[PBE+D3(BJ)] InGa2Se2S (Cm), two-dimensional crystal, 1 layer: ionization potential = 5.9 eV
[HSE06@PBE] CdHgS2 (P3m1), (11-20) surface, 6.3 Å film: theoretical E_g = 2.4 eV
[PBE] AgCu2AuSn2 (I4mm): mean atomic volume = 19 Å^3/atom
[LDA] alpha-nickel(II) sulfide(11-20) (P63/mmc), 3.4 Å film: surface energy γ = 0.5 J m-2
[r²SCAN+D3(BJ)] VS2O8 (R3), neutral lithium interstitial (Li(i)), 33-atom cell: theoretical maximum gap around the Fermi energy = 0.878 eV, theoretical E_LUMO − E_HOMO = 0.058 eV
[PET-OMat-S (machine-learned potential)] CsCl-type ruthenium aluminide(110), 10.6 Å film: surface energy γ = 2.1 J m-2
[PBE] ordered Hf0.25Zr0.75C (Pm-3m) (remark: doubtful: it includes the strain energy of another functional's geometry): ΔE_mix vs. Fm-3m ZrC and Fm-3m HfC = 0.697 meV/atom
[PBEsol] PdSe2 (Pa-3), (100) surface, 6.2 Å film: surface energy γ = 0.3 J m-2
[LDA] PdCoO2 delafossite: N(E) within ~0.4 eV of E_F = 0.427 states/eV per atom
[PBEsol] PbCdTe2 (R-3m): a-axis lattice constant = 4.410 angstrom, lattice parameter c = 21.45 angstrom
[r2SCAN] HgGeCl6, two-dimensional crystal: theoretical E_g = 2.9 eV
[PBE] TiSnS4(110) (Imma), 5.1 Å film: theoretical E_g = 0.9 eV